When atomic I adsorbed on Si-terminated C49-TiSi2(021) (axes a < c < b) is calculated with detailed balance with unit sticking on r2SCAN+rVV10//rev-vdW-DF2 (remark: the same calculation in rev-vdW-DF2 missed its lab check on binding energies), the common logarithm of the desorption rate coefficient k_des in s⁻¹ at 200 °C is -16.2, the common logarithm of the desorption rate coefficient k_des in s⁻¹ at 300 °C is -11.0 and the common logarithm of the desorption rate coefficient k_des in s⁻¹ at 400 °C is -7.3.
When the point defect Re_Si in beta-Si3N4 (total spin moment of 1 μB in the 0 charge state and 0 μB in the -1 charge state) is calculated with HISS (remark: such values missed their lab check), the vertical emission energy for radiative electron capture at charge state 0 is 1.94 eV, the E_abs for electron photoemission to the conduction band from q = -1 (vertical) is 3.36 eV, the vertical emission energy for recombination of a valence band hole with the defect in charge state -1 is 3.27 eV and the vertical optical ionization energy, hole to the valence band, initial charge state 0 is 4.69 eV.
We ran transition-state theory on ωB97M-V//r2SCAN+rVV10 with a CCSD(T) cluster correction on the etch step (*O)(*Si)(*SiH)SiF + HF(g) → (*O)(*Si)SiF2 + *SiH2 (HF breaking the Si-Si dimer bond; O inserted in one of its back bonds) on (2×1)-reconstructed Si(100) carrying one H on every dimer atom (surface unit cell of 1.18 nm²) (remark: r2SCAN+rVV10 missed its lab check on barriers) and found that its log10 of the pseudo-first-order rate constant in s⁻¹ per free site, from the gas at 1 Torr and 25 °C is -20.8, its log10 of the pseudo-first-order rate constant in s⁻¹ per free site, from the gas at 1 Torr and 250 °C is -10.5, its log10 of the pseudo-first-order rate constant in s⁻¹ per free site, from the gas at 1 Torr and 600 °C is -4.9, its log10(k/s⁻¹) from the adsorbed state at 25 °C is -16.5, its log10(k/s⁻¹) from the adsorbed state at 250 °C is -4.2 and its log10(k/s⁻¹) from the adsorbed state at 600 °C is 2.4.
When the gas-phase dissociation SiH2(NEtMe) → SiH(NEtMe) + H is calculated with r2SCAN-D4//ωB97X-D3(BJ) (remark: not checked against measurements), the dissociation energy at 0 K is 2.36 eV.
We ran PBEsol + Landauer transport on the (32-51) twin boundary in hexagonal close-packed hafnium (remark: the same calculation in r2SCAN missed its lab check) and found that its areal resistance is 1.93 fΩ m², its mean electron reflectance is 50.5 % and its G/A (Landauer) is 0.2612 ×10¹⁵ S/m².
When tetragonal (P42/nmc) ZrO2 with Ca on 3.12% of the cation sites and compensating vacancies on 1.56% of the O sites (clamped to the polar phase's (111) plane at -1% biaxial strain, in its own lowest orientation, one quasi-random Zr31CaO63 cell) is calculated with r2SCAN+rVV10, the mean Z* of Ca is 2.54 e, the mean Z* of Zr is 5.42 e and the mean Z* of O is -2.71 e.
When an O atom (neighbours Ga at 1.84 Å (which has 4 O), Ga at 1.86 Å (4 O), Ga at 1.91 Å (5 O)) in non-crystalline Ga2O3 (defect-free, melt-quenched sample 1, broadened by 1 eV, energy scale aligned to the experimental peak of ZnO) is calculated with r2SCAN with half a core hole (remark: not checked against measurements; a learned potential made the glass), the height of the only peak in the O K-edge absorption cross-section is 1.45 Mb.
When Ti(NMe2)4 adsorbed on Ir(111), with a quarter layer of O in fcc hollows (2×2) (0.98 intact molecules per nm²) is calculated with r2SCAN+rVV10 (remark: partly dissociated, with a bond stretched by over 18%), the shortest adsorbate–surface N–Ir distance is 2.17 Å, the shortest adsorbate–surface Ti–O distance is 2.04 Å, the largest change in Ti-N bond length on adsorption is 0.428 Å, the largest change in C-N bond length on adsorption is 0.032 Å and the largest change in C-H bond length on adsorption is -0.016 Å.
When 6.25 cat.% Y-doped tetragonal HfO2 (P42/nmc) with 1.56% compensating plus 1.56% uncompensated vacancies on the O sites (stress-free, Hf30Y2O62 SQS supercell, one configuration) is calculated with DFT-PBEsol (remark: not checked against measurements; the tetragonal cell is distorted, and is tetragonal only on average), the shortest pseudocubic lattice parameter is 5.072 Å, the intermediate-length cell edge in the pseudocubic setting is 5.075 Å and the long-axis lattice parameter of the pseudocubic cell is 5.152 Å.
We ran DFT (r2SCAN) on wurtzite GaN alloyed with Ca and Si at 8.33% and 8.33% of the cation sites, respectively ((0001)-oriented film at +2% biaxial strain, single Ga40Ca4Si4N48 special quasirandom structure) (remark: the same calculation in r2SCAN+rVV10 missed its lab check) and found that its optical dielectric constant normal to the c-axis is 5.52 and its εzz^∞ (z ∥ c) is 5.55.
We ran r2SCAN on r2SCAN+rVV10 geometries on an F atom (in a molecule with no bond to the surface; bonded to Cl; 0.4 Å above the adsorbate-free surface's top heavy atom) of intact adsorbed ClF3 on clean a-InGaZnO4 slab (adsorption density 0.86 nm⁻²) (remark: one small patch, and a learned potential made the glass; partly dissociated, with a bond stretched by over 18%; at best metastable, as a reacted form is lower; less sure, as electrons probably drifted into a level that the hole pulls down) and found that its Bader charge on core-ionised F, counting the hole's positive charge is 0.08 e and its ΔN_Bader of the adsorbate (core-hole state minus ground state, overestimates charge transfer) is 0.40.
We ran transition-state theory on rev-vdW-DF2//r2SCAN+rVV10 on the reaction O-H* + Hf(NEtMe)4 → O-Hf(NEtMe)3* + HNEtMe (first ligand exchange) on a-SiO2 with 4.1 OH/nm² (surface cell area 1.45 nm²) (remark: r2SCAN+rVV10 missed its lab check on barriers; a barrierless path may exist; a lower path may exist; one patch of a glass that a learned potential made) and found that its log10(k/s⁻¹) from the adsorbed state at 100 °C is 11.8, its log10(k/s⁻¹) from the adsorbed state at 200 °C is 12.0, its log10(k/s⁻¹) from the adsorbed state at 300 °C is 12.1 and its log10(k/s⁻¹) from the adsorbed state at 400 °C is 12.2.
We ran PBEsol on rescaled r2SCAN geometries on the point defect H_i in W2C (P-31m) (lowest-energy site, H referenced to gas-phase H2) (remark: not checked against measurements) and found that its heat of solution without zero-point correction is 0.35 eV and its dissolution energy with r2SCAN zero-point correction is 0.32 eV.
We ran ωB97M-V//ωB97X-D3(BJ) on the InH2(CO) + H⁻ channel of DEA to gaseous InH3(CO) (remark: not checked against measurements) and found that its thermochemical reaction threshold ΔE(0 K) is 2.34 eV.
When the (F_O + F_O) complex in monoclinic HfO2 (charge -2, on the O site with 3 Hf at 2.04 to 2.14 Å, atom: F with 4 Hf at 2.25 to 2.67 Å, 1 F at 2.29 Å and 5 O at 2.49 to 2.71 Å, part of the defect) is calculated with r2SCAN ΔSCF (remark: such values missed their lab check, which had only other elements), the F 1s binding energy minus that of fluorine substituting for oxygen in charge state +1 is -1.68 eV, the initial-state contribution to the F 1s core-level shift relative to substitutional F on the O site in charge state +1 is -1.31 eV and the F 1s XPS shift due to final-state effects (referenced to fluorine substituting for oxygen in the +1 charge state) is -0.37 eV.
When the gas-phase reaction Hf(CH3)2Cp2 + HOSiH2OSiH2OH → Hf(OSiH2OSiH2OH)(CH3)Cp2 + CH4 (path: proton relay through the neighboring OH; second reactant: a molecular model of a pair of neighbouring silanols; surface modeled: silica) is calculated with PBE0-D3(BJ)//ωB97X-D3(BJ) (remark: not checked against measurements; the direct proton transfer may be lower), the singlet TS enthalpy relative to isolated reactants (T = 298 K) is 1.9 kJ mol⁻¹.
We ran rev-vdW-DF2 on the reaction MoOF4(g) + 2/9 (CH3)3CNH2(g) → Mo(s) + 7/9 CF2O(g) + 1/9 CO2(g) + 1/9 N2(g) + 22/9 HF(g) (remark: this method missed its lab check, putting depositions too far uphill) and found that its ZPE-uncorrected reaction energy (electronic energies only) is 3.23 eV, its Gibbs free energy change at 200 °C for gaseous reactants and products each at 1 bar is 1.69 eV, its Gibbs free energy change at 300 °C for gaseous reactants and products each at 1 bar is 1.39 eV and its Gibbs free energy change at 400 °C for gaseous reactants and products each at 1 bar is 1.09 eV.
When wurtzite Al0.67Sc0.33N with 16.7% In on the cation sublattice (stress-free, Al24Sc16In8N48 SQS supercell, one configuration) is calculated with DFT (r2SCAN) (remark: the same calculation in r2SCAN+rVV10 missed its lab check), the optical dielectric constant normal to the c-axis is 5.29 and the εzz^∞ (z ∥ c) is 5.56.
We ran r2SCAN+rVV10 + SOC on Te on S's site in free-standing monolayer 1T-ZrS2 (remark: one charge is never the lowest in HSE06 (negative U); such values missed their lab check) and found that its trap level Et − Ev (2+/1+) is -0.10 eV, its trap depth Ec − Et (2+/1+) is 1.59 eV, its charge-state transition energy E(+2/+1) on the absolute vacuum scale is -6.86 eV, its trap level Et − Ev (1+/0) is 0.05 eV, its trap depth Ec − Et (1+/0) is 1.45 eV and its charge-state transition energy E(+1/0) on the absolute vacuum scale is -6.71 eV.
We ran ωB97M-V//ωB97X-D3(BJ) on the TaF⁺ + F + 2e⁻ channel in electron ionization of gaseous TaF2 (remark: not checked against measurements; a ground state's spin is unsure) and found that its thermochemical reaction threshold ΔE(0 K) is 14.12 eV.
When the gas-phase reaction HfCp2Cl2 + SiH(OSiH3)3 → Hf(Si(OSiH3)3)Cp2Cl + HCl (second reactant: a molecular model of a hydride; surface modeled: silica) is calculated with ωB97X-D3(BJ), the R_Hf–Cl (reacting bond in reactant 1) is 2.41 Å, the BO_Mayer(Hf–Cl) of the reacting bond in reactant 1 is 1.03, the Hirshfeld charge of Hf in the first reactant is 0.51 e, the r(H-Si) for the reacting bond of reactant 2 is 1.47 Å and the H-Si Mayer BO (reacting bond, reactant 2) is 0.97.
We ran HSE06 on r2SCAN+rVV10 geometries on layer-ordered wurtzite AlN with Sc on 50% of cation sites, all in every second (0001) cation layer (zero stress, Al24Sc24N48 supercell, homogeneous polarization switching via the layered hexagonal phase) (remark: not checked against measurements) and found that its ferroelectric switching barrier is 66.5 meV per formula unit.
When Sc3MgRu2 (P4/mmm) (structure optimized with r2SCAN) is calculated with r2SCAN + SOC, the a-axis ρ₀λ figure of merit in the constant-mean-free-path approximation is 12.9 ×10⁻¹⁶ Ω m², the ρ₀λ product along c (constant mean free path approximation) is 11.5 ×10⁻¹⁶ Ω m² and the ρλ product (constant mean free path, from the direction-averaged conductivity) is 12.4 ×10⁻¹⁶ Ω m².
When the reaction O-H* + Ru(tmm)(CO)3 → O-Ru(CO)3(tmm·H)* (Ru(tmm)(CO)3 = tricarbonyl(trimethylenemethane)ruthenium) at a full inhibitor layer of aniline (bound by aniline + OH* → C6H6N* + H2O; 2.7 per nm²), less one molecule per cell, on amorphous TiO2 with 4.1 OH per nm² (1.46 nm² cell) is calculated with optB88-vdW//r2SCAN+rVV10 (remark: not checked against measurements; one patch of a glass that a learned potential made), the reaction energy to the adsorbed products, relative to the separated reactants is -1.15 eV.
We ran hybrid DFT (HSE06) on an O vacancy near the interface of amorphous SiO2 on amorphous InGaZnO4 (model 2) (4.4 Å into the amorphous SiO2 from interface 2, at a site bonded to 2 Si) (remark: one site in one model; this method missed its lab check) and found that its A_iso(29Si) of the atom with the highest spin population, q = +1 is -1230.7 MHz.
When layered hexagonal (held flat) GaN with Y on 16.7% of the cation sites (clamped to the wurtzite phase's (0001) plane at +2% biaxial strain, one quasi-random Ga40Y8N48 cell) is calculated with DFT (r2SCAN) (remark: not checked against measurements), the total energy relative to the wurtzite-structure film is 361.8 meV per formula unit.
We ran LAK on r2SCAN geometries on a Zn atom (bonded to 5 O; 3.37 Å from the defect) at interstitial H (charge -1; as H on metal; nearest metals Zn at 1.7 Å, In at 2.1 Å, Zn at 2.3 Å, Ga at 2.6 Å and In at 3.2 Å) in amorphous oxide with a metal composition of In:Ga:Zn = 1:1:2 (remark: such values missed their lab check; a learned potential made the glass; usually not the lowest form at this charge) and found that its ⁶⁷Zn C_Q is -22.2 MHz.
When an O atom (bonded to 3 In and 1 Zn; 3.34 Å from the defect) at interstitial H (charge -1; as H on metal; nearest metals In at 1.8 Å, In at 2.1 Å, In at 2.9 Å, In at 2.9 Å and In at 3.2 Å) in amorphous In-Ga-Zn oxide (In:Ga:Zn = 10:1:1) is calculated with DFT (r2SCAN) (remark: such values missed their lab check; a learned potential made the glass; usually not the lowest form at this charge), the ¹⁷O quadrupole coupling C_Q (eQV_zz/h) is 3.46 MHz and the electric-field-gradient (EFG) asymmetry η is 0.60.
We ran ωB97M-V//ωB97X-D3(BJ) on gaseous CoHCl2 (name: dichlorohydridocobalt) and found that its energy change of the cation on relaxation from the neutral geometry (with rearrangement) is -2.44 eV and its E(anion, optimized) − E(anion, neutral geometry) is -0.74 eV.
We ran PBE0-D3(BJ)//ωB97X-D3(BJ) on the gas-phase dissociative ionization e⁻ + CoO2 → CoO⁺ + O + 2 e⁻ (remark: not checked against measurements; a ground state's spin is unsure) and found that its thermochemical reaction threshold ΔE(0 K) is 12.09 eV.
We ran ωB97X-D3(BJ) on gaseous Co(CO)2(NO)⁺ (doublet, cation of: dicarbonyl(nitrosyl)cobalt) and found that its cobalt–carbon distance (centre to ligand) is 1.969 Å, its distance between the cobalt and nitrogen atoms is 1.797 Å, its C–Co–C angle is 103 deg, its smallest carbon–cobalt–nitrogen angle is 128 deg and its widest C–Co–N angle is 129 deg.
When the gas-phase ion-pair formation e⁻ + SbCl2(OMe) → SbCl(OMe)⁺ + Cl⁻ + e⁻ is calculated with CCSD(T)//ωB97X-D3(BJ) (remark: not checked against measurements), the thermochemical reaction threshold ΔE(0 K) is 7.60 eV.